r2SCAN run on Th-Pt compound ThPt₁₂ (#71) finished: net magnetic moment μ = 0.00 μB/atom
r2SCAN run on hafnium iron tin antimonide (Hf₄Fe₄Sn₃Sb) (#215) finished: net magnetic moment μ = 0.58 μB/atom
r2SCAN run on hafnium tungsten carbide (Hf₂WC₃) (#71) finished: net magnetic moment μ = 0.00 μB/atom
r2SCAN run on KTiON (#24) finished: net magnetic moment μ = 0.00 μB/atom
r2SCAN run on CaLaGa3O7 (Cmm2) finished: net magnetic moment μ = 0.00 μB/atom
r2SCAN run on ReOsSi₂P (#60) finished: net magnetic moment μ = 0.00 μB/atom
r2SCAN run on L12 Ti₃Al finished: net magnetic moment μ = 0.00 μB/atom
r2SCAN run on lithium nickel copper silicide (LiNiCuSi) (#216) finished: net magnetic moment μ = 0.00 μB/atom
r2SCAN+rVV10 run on LiCa₂IBr₂ClF (#1) finished: net magnetic moment μ = 0.00 μB/atom
r2SCAN run on GdYSc₃GaO₆(O₂)₃ (#1) (remark: the magnetic order is undecided) finished: net magnetic moment μ = 0.39 μB/atom
r2SCAN run on Rb₂Ba₃Mo₃Re₂O₂₀ (#82) finished: net magnetic moment μ = 0.00 μB/atom
HSE06+D3 run on cadmium zinc beryllium telluride (Cd₂ZnBeTe₄) (#121) finished: net magnetic moment μ = 0.00 μB/atom